{"compound": "Au3In4Sb2(010) slab", "space_group": "Immm", "system": "7.0 Å film", "method": "GGA-PBEsol", "remark": "doubtful: the cell's symmetry or starting geometry may have kept it from a lower structure", "density of states within about 0.2 eV of the Fermi level [states/eV per atom]": 0.438}
{"compound": "Ti6CoCu5(010) slab", "space_group": "Cmm2", "system": "12.9 Å film", "method": "GGA-PBEsol", "density of states within about 0.2 eV of the Fermi level [states/eV per atom]": 0.718}
{"compound": "CeRuAsO(101) slab", "space_group": "P4/nmm", "system": "10.8 Å film", "method": "GGA-PBEsol", "density of states within about 0.2 eV of the Fermi level [states/eV per atom]": 1.682, "spin polarisation near the Fermi level [%]": 70.27, "largest spin moment on one atom [μB]": 0.590}
{"compound": "W3GeSi5(110) slab", "space_group": "I4mm", "system": "9.1 Å film", "method": "optB88-vdW", "density of states within about 0.2 eV of the Fermi level [states/eV per atom]": 0.484}
{"compound": "SrIrNiZn(11-20) slab", "space_group": "R3m", "system": "8.4 Å film", "method": "GGA-PBEsol", "density of states within about 0.2 eV of the Fermi level [states/eV per atom]": 0.791}
{"compound": "Sr2Au2Bi", "space_group": "Cmmm", "system": "(110) surface, 4.5 Å film", "method": "GGA-PBEsol", "density of states within about 0.2 eV of the Fermi level [states/eV per atom]": 0.395}
{"compound": "PdGa", "space_group": "P213", "system": "(001) surface, 14.6 Å film", "method": "HSEsol", "density of states within about 0.2 eV of the Fermi level [states/eV per atom]": 0.219}
{"compound": "ZrPt5Zn4", "space_group": "P4/mmm", "system": "(110) surface, 8.2 Å film", "method": "GGA-PBEsol", "density of states within about 0.2 eV of the Fermi level [states/eV per atom]": 0.548}
{"compound": "MgHfZrPd(110) slab", "space_group": "P4mm", "system": "6.9 Å film", "method": "HSE06 hybrid DFT", "density of states within about 0.2 eV of the Fermi level [states/eV per atom]": 0.666}
{"compound": "GeSi6C(11-20) slab", "space_group": "R3m", "system": "9.2 Å film", "method": "r2SCAN+SOC", "density of states within about 0.2 eV of the Fermi level [states/eV per atom]": 0.228}
{"compound": "W2Al5(100) slab", "space_group": "P4/mbm", "system": "18.2 Å film", "method": "vdW-DF-cx", "density of states within about 0.2 eV of the Fermi level [states/eV per atom]": 0.490}
{"compound": "La2PtAl(11-20) slab", "space_group": "R3m", "system": "9.1 Å film", "method": "r2SCAN+rVV10", "density of states within about 0.2 eV of the Fermi level [states/eV per atom]": 0.888}
{"compound": "MgNi6Ge6(10-11) slab", "space_group": "P6/mmm", "system": "3.8 Å film", "method": "GGA-PBEsol", "density of states within about 0.2 eV of the Fermi level [states/eV per atom]": 0.607}
{"compound": "Pt2PdTe6", "space_group": "P-31m", "system": "(11-20) surface, 10.5 Å film", "method": "TM", "density of states within about 0.2 eV of the Fermi level [states/eV per atom]": 0.495}
{"compound": "Pt3AuZn2(110) slab", "space_group": "P4/mmm", "system": "6.0 Å film", "method": "HSE06 hybrid DFT", "remark": "doubtful", "density of states within about 0.2 eV of the Fermi level [states/eV per atom]": 0.281}
{"compound": "La4Zn2O", "space_group": "I4/mmm", "method": "r2SCAN meta-GGA", "density of states within about 0.2 eV of the Fermi level [states/eV per atom]": 0.438}
{"compound": "Sc6SiSe5", "system": "thin film exposing the (010) face, about 12 Å thick ({110} on the underlying cubic axes), with Fe for the outermost Sc", "method": "GGA-PBEsol", "density of states within about 0.2 eV of the Fermi level [states/eV per atom]": 0.446, "spin polarisation near the Fermi level [%]": -65.21, "largest spin moment on one atom [μB]": 2.698}
{"compound": "IrPtNi3Al5(110) slab", "space_group": "P4mm", "system": "8.2 Å film", "method": "HSE06 hybrid DFT", "density of states within about 0.2 eV of the Fermi level [states/eV per atom]": 0.330}
{"compound": "Mn2Co3Al(100) slab", "space_group": "Cmmm", "system": "7.9 Å film", "method": "GGA-PBEsol", "density of states within about 0.2 eV of the Fermi level [states/eV per atom]": 0.902, "spin polarisation near the Fermi level [%]": 10.11, "largest spin moment on one atom [μB]": 3.063}
{"compound": "CoPt2", "space_group": "P-62m", "method": "DFT-LDA", "density of states within about 0.2 eV of the Fermi level [states/eV per atom]": 1.077, "spin polarisation near the Fermi level [%]": -55.83, "largest spin moment on one atom [μB]": 1.953}
{"compound": "HfPd2In(110) slab", "space_group": "P4/mmm", "system": "7.1 Å film", "method": "r2SCAN+SOC", "density of states within about 0.2 eV of the Fermi level [states/eV per atom]": 0.601}
{"compound": "Fe3Al(100) slab", "space_group": "I4/mmm", "system": "10.0 Å film", "method": "HISS", "remark": "doubtful: the run may have ended in a false, metastable or unconverged electronic or spin state", "density of states within about 0.2 eV of the Fermi level [states/eV per atom]": 0.180, "spin polarisation near the Fermi level [%]": 13.95}
{"compound": "ZrNi2Ga", "system": "thin film exposing the (110) face, about 8 Å thick, with Ge for the outermost Ga", "method": "r2SCAN meta-GGA", "density of states within about 0.2 eV of the Fermi level [states/eV per atom]": 0.634}
{"compound": "RuCuAl2(110) slab", "space_group": "Fm-3m", "system": "8.4 Å film", "method": "rev-vdW-DF2", "density of states within about 0.2 eV of the Fermi level [states/eV per atom]": 0.414}
{"compound": "SrLa4(101) slab", "space_group": "I4/mmm", "system": "11.0 Å film", "method": "GGA-PBEsol", "remark": "doubtful", "density of states within about 0.2 eV of the Fermi level [states/eV per atom]": 1.656}
{"compound": "Ti2Nb2CN3", "space_group": "C2/m", "method": "r2SCAN meta-GGA", "density of states within about 0.2 eV of the Fermi level [states/eV per atom]": 0.325}
{"compound": "ReAl12(001) slab", "space_group": "Im-3", "system": "7.5 Å film", "method": "HSE12s", "remark": "doubtful", "density of states within about 0.2 eV of the Fermi level [states/eV per atom]": 0.264}
{"compound": "LaRu2B2", "space_group": "Fddd", "method": "GGA-PBEsol", "density of states within about 0.2 eV of the Fermi level [states/eV per atom]": 0.432, "shear modulus (Hill average) [GPa]": 57.64, "Young's modulus (Hill average) [GPa]": 156.4, "Poisson's ratio (Hill average)": 0.356, "longitudinal speed of sound in a polycrystal [km/s]": 5.632, "transverse speed of sound in a polycrystal [km/s]": 2.660}
{"compound": "Ti2CrIr", "space_group": "Fm-3m", "method": "r2SCAN meta-GGA", "density of states within about 0.2 eV of the Fermi level [states/eV per atom]": 0.652, "mean Fermi velocity [10⁵ m/s]": 3.603, "spin polarisation near the Fermi level [%]": -77.55, "largest spin moment on one atom [μB]": 1.750}
{"compound": "Ta2Ge(101) slab", "space_group": "I4/mcm", "system": "4.0 Å film", "method": "r2SCAN meta-GGA", "density of states within about 0.2 eV of the Fermi level [states/eV per atom]": 0.725}
{"compound": "Zr2Ti3RuN6(010) slab", "space_group": "C2/m", "system": "4.6 Å film", "method": "r2SCAN meta-GGA", "density of states within about 0.2 eV of the Fermi level [states/eV per atom]": 0.735}
{"compound": "AgCu7", "space_group": "P4/mmm", "method": "HSE06 hybrid DFT", "density of states within about 0.2 eV of the Fermi level [states/eV per atom]": 0.229}